Simulation summary

r2SCAN meta-GGA predicts that orthorhombic Co₇Ge [Pmm2] has a formation energy of 0.03 eV per atom.